Computed values

formula  symmetry  system  functional  extinction ratio of the wire grid at 365 nm [dB]  pass-axis transmittance of the wire grid at 365 nm [%]
Fe$_{2}$Rh$_{5}$Ge  Pbam, No. 55  -  Meep, on r²SCAN  32.6  69
Hg$_{3}$Te$_{2}$Se  Imm2, No. 44  -  Meep, on r²SCAN+rVV10  16.9  69
V$_{2}$Cu  I4/mmm, No. 139  gap: HSE06, wavelength: 365, period: 100, width: 30, height: 150  Meep, on r²SCAN  34.2  67
antiperovskite Ti$_{3}$AlN  -  -  Meep, on r²SCAN  31.5  66
Pr3Mg2Zn9  Immm  -  Meep, on r²SCAN+rVV10  25.1  66
Pr$_{5}$GeSi$_{2}$  I4/mcm, No. 140  gap: HSE06, wavelength: 365, period: 100, width: 30, height: 150  Meep, on PBEsol  30.0  65
Sc$_{2}$BiSb  R$\bar{3}$m, No. 166  -  Meep, on r²SCAN  31.7  65
Zr$_{4}$Ag$_{2}$O  Fd$\bar{3}$m, No. 227  gap: HSE06, wavelength: 365, period: 100, width: 30, height: 150  Meep, on r²SCAN  28.9  66
YNiO3  Pnma  gap: own, wavelength: 365, period: 100, width: 30, height: 150  Meep, on r²SCAN  8.4  68
Pr$_{2}$HgO$_{2}$  I4/mmm, No. 139  -  Meep, on r²SCAN  3.0  84
Cu$_{2}$HgSnTeS$_{3}$  Cm, No. 8  -  Meep, on r²SCAN  16.6  73
TiCrAs2  Pmma  -  Meep, on r²SCAN  28.9  65